HfMo2SiC4 (#156) / DFT (r2SCAN) / lowest optical phonon at the zone centre (negative if imaginary) 72.36 cm⁻¹
CaCd2ZnS4 (R3m) / DFT (r2SCAN) / energy of formation -1.14 eV/atom
PdNi2AgCu2 (#65) / hybrid DFT (HSE06) / calculated band gap 0.00 eV
B2 AuZn / DFT (LDA) / energy of formation -0.24 eV/atom; vs expt.: formation enthalpy -46.1 kJ/mol, or -0.239 eV/atom (298 K)